Simulation summary

crystal; system; theory; Ti–Si distance [Å]; distance from the titanium centre to a ligand oxygen atom [Å]; O–Ti–O interatomic angle [°]; θ(O–Ti–Si) [°]
gaseous Ti(SiMe3)(OMe)3; name: trimethoxo(trimethylsilyl)titanium; ωB97X-D3(BJ); 2.518; 1.787; 118; 98